Computed values

[r2SCAN meta-GGA] AgCu6In (P-6m2, #187): E_f = 0.04 eV per atom